First-principles data

monoclinic hafnium oxide, complex formed by hafnium-site indium and hafnium-site tin, charge 0, spin 1/2, about C1 symmetry, nucleus: Hf with 7 O at 2.03 to 2.21 Å, 2.14 Å from the atom with the most spin by r2SCAN on HSE06 geometries (remark: a lower, rearranged state exists; the isotropic part lacks core polarization) → isotropic hyperfine coupling constant of ¹⁷⁷Hf -17.7 MHz, axial part (A∥ − A_iso)/2 of the ¹⁷⁷Hf hyperfine tensor -0.65 MHz